First-principles data

| Crystal | Case | Theory | Remark | Principal value of A(⁶⁹Ga) closest to zero [MHz] | Middle principal value of A(⁶⁹Ga) by magnitude [MHz] | Largest-magnitude principal value of the ⁶⁹Ga hyperfine tensor [MHz] |
|---|---|---|---|---|---|---|
| wurtzite GaN | Al–Fe complex (Al$_\text{Ga}$–Fe$_\text{Ga}$), charge 0, spin 5/2, about C1 symmetry, nucleus: Ga with 4 N at 1.94 to 1.96 Å, 3.17 Å from the atom with the most spin | HSE06 | the isotropic part lacks core polarization | 4.81 | 5.54 | 7.99 |